DFT results

- Ti5Pt4Pd (P4/mmm), (110) surface, 3.9 Å film: EAM (force field) surface energy γ 1.77 J m-2
- K4 P2 Pt1 (#166), V_P^{0}, supercell size: 28 atoms: PBEsol density of states N(E) averaged over approximately E_F ± 0.4 eV 0.713 states/eV per atom
- Cs3 O4 Re1 (#121), Ba_Cs (site 1 of 2), 1 out of 12: PET-OMat-S (machine-learned potential) (remark: doubtful: it relaxed to a cell whose proportions differ from the given one's by over 8%) substitution energy E_sub 0.05 eV
- NbIr (P4/mmm), Ti substituting for Nb, 1 in 16: HSE06 density of states N(E) averaged over approximately E_F ± 0.4 eV 0.661 states/eV per atom
- Nb2W2Ge3Si5 (Pmm2), As substituting for Ge (site 2 of 3), 1 in 6: PBEsol density of states N(E) averaged over approximately E_F ± 0.4 eV 0.278 states/eV per atom
- Al4 As1 Ga2 Sb5 (#156), Si_Al (site 2 of 4), 1 out of 16: r²SCAN+rVV10 substitution energy E_sub 1.65 eV
- Nb8Ta3AlMo4 (Pm-3m): PET-OMat-S (machine-learned potential) transverse elastic wave velocity in the polycrystal 1.886 km/s, elastic-constant Debye temperature T_D 245.2 K
- Ba2 O8 Zr3 (#12): PBEsol K_0 109 GPa
- Al1 B4 Cr2 V1 (#47), v_Al^{0}, supercell size: 32 atoms: optPBE-vdW density of states N(E) averaged over approximately E_F ± 0.4 eV 0.517 states/eV per atom
- Hf1 N4 Ti4 (#87), Ti_i^{0}, supercell size: 36 atoms: r2SCAN max. displacement of host atoms 0.517 angstrom
- La2 Sc1 Zn1 (#99), (110)-oriented surface, d_slab = 5.0 Å: PBEsol work function Φ 3.21 eV
- Ir1 Pt2 (#164), (10-10)-oriented surface, d_slab = 16.7 Å: r²SCAN+SOC density of states N(E) averaged over approximately E_F ± 0.2 eV 1.322 states/eV per atom
- Cr2TaNbC4 (R-3m), (11-20) surface, 6.1 Å film: r²SCAN+rVV10 work function Φ 4.26 eV
- Pd4 Rh1 (#166), (10-11)-oriented surface, d_slab = 9.4 Å: PBEsol calculated VBM–CBM gap 0.00 eV
- Ca2AlF8, (100) film, about 13 Å thick (on the ordered crystal's own axes): PBEsol work function Φ 7.51 eV
- A15 Mo3Al, Sc_Al, 1 out of 8: r2SCAN substitution energy E_sub 1.88 eV